Computed values

r²SCAN+rVV10 predicts that Sr2SbO2Te2 (space group C2/m) has a zz component of the Te electric-field-gradient tensor in its principal axis system of -36.7 ×10²¹ V/m² and a (Vxx − Vyy)/Vzz at the Te site of 0.45.
r2SCAN gives Mn2La2O3Se2 (space group I4/mmm) a ratio of bulk modulus to shear modulus of 1.86, a speed of sound (longitudinal) of 4.84 km s⁻¹, a transverse acoustic velocity of 2.71 km s⁻¹, an average sound velocity of 3.01 km s⁻¹, a ΘD of 343 K and a minimum lattice thermal conductivity κ_min of 0.83 W/m-K.